Calculated properties

BaHOBr (space group P63mc) by PBEsol (remark: without LO-TO splitting) → highest phonon wavenumber at q = 0 (without LO–TO splitting) 3612 1/cm
ScCuSnS3 (space group Ama2, orthorhombic) by PBEsol (remark: without LO-TO splitting) → highest phonon wavenumber at q = 0 (without LO–TO splitting) 305 1/cm
ordered In0.5Ga0.5SeI (space group Cm, monoclinic) by LDA (remark: without LO-TO splitting) → highest phonon wavenumber at q = 0 (without LO–TO splitting) 260 1/cm
SrCaAsBr (space group R3m, rhombohedral) by r²SCAN (remark: without LO-TO splitting) → highest phonon wavenumber at q = 0 (without LO–TO splitting) 207 1/cm
CaWF6 (space group P312, trigonal), cell parameters taken from SrWF6 by PET-MAD-S 1.6 (machine-learned potential) (remark: without LO-TO splitting) → highest phonon wavenumber at q = 0 (without LO–TO splitting) 603 1/cm
InScGaB2N5 (space group Cm, monoclinic) by PBEsol (remark: without LO-TO splitting) → highest phonon wavenumber at q = 0 (without LO–TO splitting) 976 1/cm
LaYCo (space group Immm, orthorhombic), at 6 GPa by r²SCAN (remark: without LO-TO splitting) → highest phonon wavenumber at q = 0 (without LO–TO splitting) 202 1/cm
SrNiCuAl (space group R3m, rhombohedral) by PBEsol (remark: without LO-TO splitting) → highest phonon wavenumber at q = 0 (without LO–TO splitting) 345 1/cm